Computed values

Task: estimate the PET-OMat-S (machine-learned potential) result for rubidium manganese tribromide(10-10) (P63/mmc, hexagonal) (13.2 Å thick).
Answer: surface energy 0.05 J/m²

Q: What does r2SCAN+D4 give for a neutral Al vacancy in InGaAlSb3 (P3m1) (24-atom cell, from the pure elements) (remark: doubtful: it includes the strain energy of another functional's geometry)?
A: The formation energy is 2.49 eV.

Q: What does LAK give for SnGeTe2 (Cm) (remark: doubtful: the cells may differ in a second way, such as a distortion that only some of them made, so their differences needn't come from the stated change)?
A: The computed widest gap near the Fermi level is 0.452 eV.

Task: estimate the HSEsol result for Pb5S3SeTe (R3m).
Answer: computed band gap 0.66 eV

Q: What does rSCAN give for NiAuSn2 (P-3m1, trigonal) (remark: doubtful: it includes the strain energy of another functional's geometry)?
A: The formation energy is -0.17 eV per atom.

Q: What does LAK give for carbon at the nitrogen position (CN) (site 2 of 4) in Ge2TiSiN4O2 (P1, triclinic) (doped with 25% carbon)?
A: The net spin moment of the cell is 1 μB and the largest spin moment on one atom is 0.393 μB.

Task: estimate the DFT-PBEsol result for NbGeSb (P4/nmm, tetragonal).
Answer: formation energy -0.41 eV per atom

Task: estimate the DFT (LDA) result for gallium at the silicon position (GaSi) in beta-cristobalite silicon dioxide (I-42d, tetragonal) (+1% biaxial strain in the (001) plane, 1/8 doping).
Answer: net spin moment of the cell 1 μB and largest spin moment on one atom 0.122 μB

Q: What does SCAN give for bismuth at the selenium position (BiSe) (site 2 of 2) in Al4TeSe2S (P3m1, trigonal) (site fraction 1/8) (remark: doubtful)?
A: The net spin moment of the cell is 0.396 μB and the largest spin moment on one atom is 0.155 μB.

Task: estimate the DFT-PBE result for CdAl5(001) (P2/m, monoclinic) (21.6 Å thick).
Answer: density of states within about 0.2 eV of the Fermi level 0.439 states/eV per atom

Task: estimate the DFT-PBEsol result for Cu3VSe2S2 (Cmm2).
Answer: formation energy -0.55 eV per atom

Task: estimate the DFT-HSE06 result for InGa2SbAs2(11-20) (P3m1, trigonal) (8.6 Å thick).
Answer: computed smallest direct gap 1.448 eV

Task: estimate the DFT-HSE06 result for a slab cut parallel to the (001) plane of lead(II) selenide (~9 Å thick, outermost Pb replaced by Sr).
Answer: ionization potential 4.48 eV

Q: What does rev-vdW-DF2 give for silver at the germanium position (AgGe) in GST-124 (R3m, rhombohedral) (site fraction 1/4)?
A: The lattice constant a is 4.266 Å, the lattice constant c is 40.88 Å, the mean distance from the doped site to its 3 nearest neighbours is 2.852 Å and the change in volume per atom is -1.542 %.

Task: estimate the r2SCAN+rVV10 result for a two-dimensional structure of Ti3SnS8 (P-3m1, trigonal) (thickness 1 layer).
Answer: electron affinity 6.27 eV

Task: estimate the HSEsol result for calcium dichloride(110) (Fm-3m, cubic) (4.7 Å thick).
Answer: computed band gap 5.96 eV
In experiments on bulk CaCl2 (Pnnm), the band gap is 10.5 eV (single crystal, XPS and quantum yield).

Q: What does B3LYP+D3(BJ) give for a neutral oxygen interstitial (O_i) in LaY3O6 (P3m1, trigonal) (30-atom supercell)?
A: The computed widest gap near the Fermi level is 5.785 eV and the computed gap between filled and empty levels is 5.785 eV.

Task: estimate the r2SCAN+D4 result for the (11-20) surface of In2PAs (R3m) (6.3 Å film).
Answer: computed smallest direct gap 1.075 eV

Task: estimate the PBE+D3(BJ)-ATM result for In2Ga2P3As (Cmm2, orthorhombic).
Answer: shear modulus (Hill average) 37.67 GPa, Young's modulus (Hill average) 95.71 GPa, Poisson's ratio (Hill average) 0.271, Vickers hardness (empirical estimate) 5.687 GPa, longitudinal speed of sound in a polycrystal 5.026 km/s and transverse speed of sound in a polycrystal 2.819 km/s

Task: estimate the PET-MAD-S 1.6 (machine-learned potential) result for NbMoAs2 (P21/m, monoclinic).
Answer: lowest optical phonon at the zone centre (negative if imaginary) 110.2 cm⁻¹

Q: What does PBE+D3(BJ) give for a two-dimensional structure of β-hafnium nitride iodide (thickness 1 layer)?
A: The cleavage energy is 0.36 J/m².

Task: estimate the DFT-PBE result for BaLaBi(010) (Imm2, orthorhombic) (5.2 Å thick).
Answer: electron affinity 2.38 eV

Q: What does HSEsol give for β-SnF2 (P212121)?
A: The computed band gap is 4.09 eV.

Task: estimate the DFT (LDA) result for InAlAsSb(11-20) (R3m, rhombohedral) (6.4 Å thick).
Answer: ionization potential 5.13 eV